Computed values

A substitutional Pb impurity at the Tl site (Pb_Tl) in VTlCs2Se4 (I-42m) (1 out of 4) was studied in r²SCAN, where its length of lattice vector a equals 8.607 Å, its c-axis length equals 7.731 Å, its doped-site bond distance d_avg, averaged over the 4 nearest neighbours equals 2.907 Å and its per-atom volume change ΔV/V_0 equals -0.634 %. Within r²SCAN, NiSrGe2 (Cmmm) is found to have a length of lattice vector a of 4.146 Å, a unit-cell edge length b of 17.25 Å, a c-axis length of 4.443 Å, a D_calc of 6.095 g cm⁻³, a mean nearest-neighbour distance of 2.606 Å and a minimum interatomic distance of 2.362 Å. InZnLaMg (F-43m) was studied in r²SCAN, where its length of lattice vector a equals 7.322 Å. Within r²SCAN, a substitutional Ga impurity at the Si site (Ga_Si) in ZnBaSi (P63/mmc) (with 25% gallium) is found to have a length of lattice vector a of 4.367 Å, a c-axis length of 9.927 Å, a doped-site bond distance d_avg, averaged over the 3 nearest neighbours of 2.521 Å and a per-atom volume change ΔV/V_0 of 1.597 %. Within r²SCAN, a substitutional Sn impurity at the Si site (Sn_Si) in Ni6SiSb (P4/mmm) (1 out of 4) is found to have a length of lattice vector a of 3.620 Å, a c-axis length of 7.181 Å, a doped-site bond distance d_avg, averaged over the 12 nearest neighbours of 2.578 Å and a per-atom volume change ΔV/V_0 of 2.382 %. Within r²SCAN, a substitutional Au impurity at the Ag site (Au_Ag) (site 3 of 3) in Cu2Ag5 (I4/mmm) (1 out of 25) is found to have a length of lattice vector a of 2.879 Å, a c-axis length of 26.37 Å, a doped-site bond distance d_avg, averaged over the 12 nearest neighbours of 2.899 Å and a per-atom volume change ΔV/V_0 of 0.013 %. Within r²SCAN, a substitutional Zn impurity at the Cu site (Zn_Cu) in CuHf4P (P4/mcc) (1 out of 4) is found to have a length of lattice vector a of 6.451 Å, a c-axis length of 5.234 Å, a doped-site bond distance d_avg, averaged over the 10 nearest neighbours of 2.764 Å and a per-atom volume change ΔV/V_0 of 0.501 %. A substitutional Br impurity at the Te site (Br_Te) (site 4 of 6) in HgCd6SeTe6 (R3m) (1 out of 18) was studied in r²SCAN, where its length of lattice vector a equals 4.610 Å, its c-axis length equals 78.91 Å, its doped-site bond distance d_avg, averaged over the 4 nearest neighbours equals 3.016 Å and its per-atom volume change ΔV/V_0 equals 0.744 %. Within r²SCAN, BiAg4Ba2As3 (P-4m2) is found to have a length of lattice vector a of 4.639 Å, a c-axis length of 11.54 Å, a D_calc of 7.625 g cm⁻³, a mean nearest-neighbour distance of 2.856 Å and an average nearest-neighbor distance around Bi (CN = 4) of 2.872 Å. Ta3W2Mo (Pm) was studied in r²SCAN, where its length of lattice vector a equals 2.832 Å, its unit-cell edge length b equals 4.535 Å and its c-axis length equals 7.831 Å. Within r²SCAN, PdPtGe (I-4m2) is found to have a length of lattice vector a of 3.997 Å, a c-axis length of 6.194 Å, a D_calc of 12.56 g cm⁻³, a mean nearest-neighbour distance of 2.528 Å and a minimum interatomic distance of 2.528 Å. Within r²SCAN, NiFe8Y3 (R-3m) is found to have a length of lattice vector a of 5.134 Å and a c-axis length of 24.59 Å. Within r²SCAN, a substitutional Ge impurity at the Bi site (Ge_Bi) (site 2 of 2) in HfBi2CaO6 (R3) (1 out of 6) is found to have a length of lattice vector a of 5.891 Å, a c-axis length of 14.77 Å, a doped-site bond distance d_avg, averaged over the 6 nearest neighbours of 2.272 Å and a per-atom volume change ΔV/V_0 of -0.664 %. Within rVV10, a substitutional Fe impurity at the W site (Fe_W) (site 2 of 3) in W3TaSe6Te2 (Pmm2) (1 out of 6) is found to have a length of lattice vector a of 3.463 Å, a unit-cell edge length b of 13.31 Å, a c-axis length of 6.005 Å, a doped-site bond distance d_avg, averaged over the 6 nearest neighbours of 2.541 Å and a per-atom volume change ΔV/V_0 of -0.204 %. scandium monosilicate (I41/amd) was studied in r²SCAN, where its length of lattice vector a equals 5.598 Å and its c-axis length equals 12.74 Å. Within r²SCAN, Zr2Pt3NiSi4 (P-4m2) is found to have a length of lattice vector a of 3.837 Å and a c-axis length of 10.58 Å.